When interstitial K in Si2ON2 (Cmc21) is calculated with hybrid DFT (HSE06) (remark: this charge state isn't settled), the distance from the K atom to its nearest neighbour, O (charge -1) is 2.45 Å and the distance from the K atom to its nearest neighbour, O (charge -2) is 2.46 Å.